DFT results

formula; system; functional; remark; result
pristine Cu(111); S atom (bonded to H, and to 3 Cu of the surface) of intact adsorbed SH, surface coverage 1.14 nm⁻²; r2SCAN+rVV10; -; "bond length S-H 1.36 Å; shortest bond length S-Cu (to the surface) 2.27 Å; longest bond length S-Cu (to the surface) 2.65 Å; height above the adsorbate-free surface's top heavy atom 1.9 Å"
clean C54 TiSi2(001) surface; S atom (bonded to H and C, and to Ti of the surface) of intact adsorbed BuSH, surface coverage 0.64 nm⁻²; r2SCAN+rVV10; "the thin slab distorts; the surface is metastable, as it has a lower form"; "bond length S-H 1.35 Å; bond length S-C 1.84 Å; bond length S-Ti (to the surface) 2.57 Å; height above the adsorbate-free surface's top heavy atom 2.6 Å"
pristine W(110); S atom (bonded to H and C, and to 2 W of the surface) of intact adsorbed HexSH, surface coverage 0.88 nm⁻²; r2SCAN+rVV10; at best metastable, as a reacted form is lower; "bond length S-H 1.36 Å; bond length S-C 1.84 Å; shortest bond length S-W (to the surface) 2.42 Å; longest bond length S-W (to the surface) 2.43 Å; height above the adsorbate-free surface's top heavy atom 2.0 Å"
clean m-ZrO2(-111); "S atom (bonded to H and C, and to Zr of the surface; donating an H bond to O) of intact adsorbed EtSH, surface coverage 0.75 nm⁻²"; r2SCAN+rVV10; -; "bond length S-H 1.37 Å; bond length S-C 1.82 Å; bond length S-Zr (to the surface) 2.82 Å; hydrogen-bond length from H to its acceptor (donated to O) 1.88 Å; height above the adsorbate-free surface's top heavy atom 1.6 Å"
distorted form of the adsorbate-free c-TaN(100) surface; "S atom (in SH; bonded to H, and to 2 Ta of the surface) of reacted H2S (split into SH (on Ta) and H (on Ta)), surface coverage 0.65 nm⁻²"; r2SCAN+rVV10; "the thin slab distorts; the surface is metastable, as it has a lower form; other products may be lower"; "bond length S-H 1.35 Å; shortest bond length S-Ta (to the surface) 2.62 Å; longest bond length S-Ta (to the surface) 2.63 Å; height above the adsorbate-free surface's top heavy atom 1.7 Å"
hydroxylated monoclinic HfO2(-111) surface (2.3 terminal OH/nm², 2.3 bridging OH/nm²); "S atom (bonded to H and C, and to Hf of the surface; donating an H bond to O) of intact adsorbed HexSH, surface coverage 0.76 nm⁻²"; r2SCAN+rVV10; -; "bond length S-H 1.37 Å; bond length S-C 1.83 Å; bond length S-Hf (to the surface) 2.82 Å; hydrogen-bond length from H to its acceptor (donated to O) 1.90 Å; height above the adsorbate-free surface's top heavy atom 0.9 Å"
bare GaAs(110); S atom (bonded to H and C, and to Ga of the surface) of intact adsorbed EtSH, coverage 0.74 per nm²; r2SCAN+rVV10; -; "bond length S-H 1.37 Å; bond length S-C 1.83 Å; bond length S-Ga (to the surface) 2.50 Å; height above the adsorbate-free surface's top heavy atom 1.6 Å"
clean RuAl(110) surface; S atom (bonded to H and C, and to 2 Ru of the surface) of intact adsorbed BuSH, surface coverage 1.00 nm⁻²; r2SCAN+rVV10; at best metastable, as a reacted form is lower; "bond length S-H 1.36 Å; bond length S-C 1.85 Å; shortest bond length S-Ru (to the surface) 2.29 Å; longest bond length S-Ru (to the surface) 2.30 Å; height above the adsorbate-free surface's top heavy atom 1.9 Å"
clean NiAl(110) surface; S atom (bonded to H and C, and to Ni of the surface) of intact adsorbed EtSH, surface coverage 1.08 nm⁻²; r2SCAN+rVV10; -; "bond length S-H 1.35 Å; bond length S-C 1.83 Å; bond length S-Ni (to the surface) 2.23 Å; height above the adsorbate-free surface's top heavy atom 2.3 Å"
non-crystalline Al2O3 carrying 7.2 fluorine atoms per nm² of surface; S atom (bonded to H and C, and to Al of the surface) of intact adsorbed EtSH, surface coverage 0.90 nm⁻²; r2SCAN+rVV10; "one small patch, and a learned potential made the glass; the surface is metastable, as it has a lower form; a bond of the surface opens"; "bond length S-H 1.35 Å; bond length S-C 1.83 Å; bond length S-Al (to the surface) 2.44 Å; height above the adsorbate-free surface's top heavy atom 0.6 Å"
clean CoSi2(111) surface with Si–Co–Si trilayer termination; S atom (bonded to H and C, and to Co of the surface) of intact adsorbed BuSH, surface coverage 0.91 nm⁻²; r2SCAN+rVV10; -; "bond length S-H 1.36 Å; bond length S-C 1.85 Å; bond length S-Co (to the surface) 2.25 Å; height above the adsorbate-free surface's top heavy atom 1.9 Å"
pristine Mo(110); S atom (bonded to H and C, and to 2 Mo of the surface) of intact adsorbed MeSH, surface coverage 0.89 nm⁻²; r2SCAN+rVV10; at best metastable, as a reacted form is lower; "bond length S-H 1.36 Å; bond length S-C 1.83 Å; shortest bond length S-Mo (to the surface) 2.43 Å; longest bond length S-Mo (to the surface) 2.44 Å; height above the adsorbate-free surface's top heavy atom 2.1 Å"